First-principles data

crystal & case & method & remark & log10 of the zero-point-corrected reverse rate per second (at 125 °C) & log10 of the zero-point-corrected reverse rate per second (at 400 °C) \\
\hline
V_O near the a-Al2O3/β-Ga2O3(-201) interface & 5.0 Å into the amorphous Al2O3 from interface 1, total charge +1, reaction: H in the O vacancy → the vacancy + H on a nearby anion & HSE06 + transition-state theory with a kT/h prefactor & one path at one site in one model; not checked against measurements & 6.6 & 9.4 \\
a regular Si-Si bond near the interface of SiO2 on Si0.5Ge0.5(001) strained to Si & 1.6 Å into the Si0.5Ge0.5 from interface 1, total charge +1, reaction: Si-H-Si → Si-Si + H on a nearby anion & HSE06 + transition-state theory with a kT/h prefactor & one path at one site in one model; the products have a lower arrangement; not checked against measurements & 3.9 & 7.8 \\